DFT results

PBEsol predicts that Hf₃Zr₃C (P1) has a formation energy of -0.24 eV/atom. PBEsol gives TaNi₄Ga (F4̄3m) a formation energy of -0.27 eV/atom.